PuSnCl5 [P21/m] was studied in r2SCAN+rVV10, where its VBM offset between the two spin channels equals 1.06 eV and its opposite-spin CBM relative to the overall CBM equals 1.24 eV.
C14H14CuN8O12 [P-1] was studied in r2SCAN+rVV10, where its VBM offset between the two spin channels equals 0.14 eV and its opposite-spin CBM relative to the overall CBM equals 0.42 eV.
V4O5F7 [P1] was studied in r2SCAN+U, where its VBM offset between the two spin channels equals 0.11 eV and its opposite-spin CBM relative to the overall CBM equals 0.32 eV.
Within r2SCAN+U, Li3MnP2O8 [C2/c] is found to have a VBM offset between the two spin channels of 0.63 eV and an opposite-spin CBM relative to the overall CBM of 1.79 eV.
TiBe2CsF8 [P-1] was studied in r2SCAN+U, where its VBM offset between the two spin channels equals 3.44 eV and its opposite-spin CBM relative to the overall CBM equals 0.67 eV.
Within r2SCAN+U, LiCrGe2O6 [C2/c] is found to have a VBM offset between the two spin channels of 1.08 eV and an opposite-spin CBM relative to the overall CBM of 0.42 eV.
BaScAs2O8 [C2/m] was studied in DFT (r2SCAN), where its VBM offset between the two spin channels equals 0.02 eV and its opposite-spin CBM relative to the overall CBM equals 3.33 eV.
MnDyCsCl6 [P312] was studied in r2SCAN+U+rVV10, where its VBM offset between the two spin channels equals 1.05 eV and its opposite-spin CBM relative to the overall CBM equals 0.06 eV.